Calculations on an O atom (neighbours Ga at 1.82 Å (which has 4 O), In at 2.05 Å (5 O), In at 2.15 Å (6 O); 1.91 Å from the defect) at an O vacancy (charge +2; the missing O was bonded to 2 In, 1 Ga and 1 Zn; nearest metals In at 2.3 Å, In at 2.6 Å, Zn at 2.7 Å, Ga at 2.7 Å and In at 3.4 Å) in amorphous indium gallium zinc oxide with an atomic ratio of In:Ga:Zn = 2:3:1 (1 eV smearing, energy calibration from the experimental ZnO peak position) with r2SCAN with a full core hole (remark: such values missed their lab check; a learned potential made the glass) yield a peak energy of the O K-edge absorption (5th of 5 peaks) of 544.5 eV. Calculations on an O atom (neighbours Zn at 2.00 Å (which has 4 O), In at 2.12 Å (5 O), In at 2.20 Å (4 O), Zn at 2.27 Å (5 O); 2.88 Å from the defect) at an O vacancy (charge 0; the missing O was bonded to 3 In and 1 Zn; nearest metals Zn at 1.9 Å, In at 1.9 Å, In at 2.1 Å, In at 2.3 Å and Ga at 3.3 Å) in amorphous indium gallium zinc oxide with an atomic ratio of In:Ga:Zn = 2:1:3 (1 eV smearing, energy calibration from the experimental ZnO peak position) with LAK with a full core hole on r2SCAN geometries (remark: such values missed their lab check; a learned potential made the glass) yield a peak energy of the O K-edge absorption (5th of 5 peaks) of 546.0 eV. Calculations on an O atom (of a hydroxyl; neighbours Zn at 1.99 Å (which has 4 O), Zn at 2.04 Å (4 O), Zn at 2.10 Å (5 O); H at 0.966 Å; 0.97 Å from the defect) at interstitial H (charge +1; as a hydroxyl; nearest metals Zn at 2.3 Å, Zn at 2.4 Å, Zn at 2.4 Å, Zn at 2.5 Å and Zn at 2.9 Å) in amorphous In-Zn-O with In:Zn = 1:5 (1 eV smearing, energy calibration from the experimental ZnO peak position) with r2SCAN with a full core hole (remark: such values missed their lab check; a learned potential made the glass; includes a lasting rearrangement of the glass) yield a peak energy of the O K-edge absorption (5th of 5 peaks) of 546.2 eV. With r2SCAN with a full core hole, we obtain for an O atom (neighbours Zn at 1.94 Å (which has 4 O), Zn at 1.95 Å (5 O), In at 2.08 Å (6 O), In at 2.45 Å (6 O)) in amorphous In-Ga-Zn oxide (In:Ga:Zn = 3:1:1) (defect-free, quenched sample 6, 1 eV broadening, energy scale calibrated to ZnO's measured peak) (remark: such values missed their lab check; a learned potential made the glass) a peak energy of the O K-edge absorption (5th of 5 peaks) of 544.9 eV. Calculations on an O atom (neighbours Zn at 1.87 Å (which has 4 O), Zn at 1.90 Å (4 O), In at 2.09 Å (5 O)) in amorphous In-Ga-Zn oxide (In:Ga:Zn = 1:1:2) (defect-free, quenched sample 8, 1 eV broadening, energy scale calibrated to ZnO's measured peak) with LAK with a full core hole on r2SCAN geometries (remark: such values missed their lab check; a learned potential made the glass) yield a peak energy of the O K-edge absorption (5th of 5 peaks) of 546.4 eV. With r2SCAN with half a core hole, we obtain for an O atom (neighbours Ga at 1.88 Å (which has 4 O), In at 2.06 Å (5 O), In at 2.30 Å (6 O); 2.24 Å from the defect) at an O vacancy (charge +2; the missing O was bonded to 2 In and 1 Ga; nearest metals Ga at 2.0 Å, In at 2.2 Å, In at 2.5 Å, Ga at 3.3 Å and Zn at 3.6 Å) in amorphous indium gallium zinc oxide with an atomic ratio of In:Ga:Zn = 2:1:2 (1 eV smearing, energy calibration from the experimental ZnO peak position) (remark: such values missed their lab check; a learned potential made the glass; includes a lasting rearrangement of the glass) a peak energy of the O K-edge absorption (5th of 6 peaks) of 542.2 eV and a peak energy of the O K-edge absorption (6th of 6 peaks) of 546.5 eV.